Calculated properties

When rhombohedral Na3MnGa3O8 (#166) is calculated with r2SCAN+U, the ab-plane hole mass is 1.8 m₀. When triclinic C4H11AuBIN2 (#2) is calculated with r2SCAN+rVV10, the hole eff. mass (a direction) is 0.19 m₀ and the c-axis hole mass mh,c is 2.1 m₀. When Cs3KSe2 (P-4m2) is calculated with r2SCAN+rVV10, the ab-plane hole mass is 3.2 m₀ and the c-axis hole mass mh,c is 1.9 m₀. We ran DFT-r2SCAN on trigonal ordered K1.5Li0.5SeO3 (#164) and found that its ab-plane hole mass is 19 m₀ and its c-axis hole mass mh,c is 12 m₀.